1. hexagonal WSSe [P-6m2], vanadium-on-W substitution (next to 6 Se), substituted fraction x = 1/12: GGA-PBEsol (remark: doubtful: it includes the strain energy of another functional's geometry) ΔE_sub -0.34 eV
2. trigonal In2Ga6Te3Se5 [P3m1], Sn-on-Ga substitution (site 1 of 6), 5.56% Sn substitution: revPBE+D3(BJ) (remark: doubtful) cell spin magnetic moment 0.273 μ_B, maximum spin magnetic moment on a single atom 0.056 μ_B